Computed values

## GeO4Ti in I-4m2, biaxial ε∥ = -3.6%, (110) plane
DFT (r2SCAN) results
static permittivity: 16.5

## Ag3GaO8P2 in C2/m
DFT (r2SCAN) results
static permittivity: 14.8

## chalcopyrite MgP2Si, [100]–[001] shear strain: +1.5%
DFT (PBEsol) results
remark: doubtful
static permittivity: 11.4

## ordered Sr0.25Ba0.75S in Cmmm
DFT (PBEsol) results
static permittivity: 14.2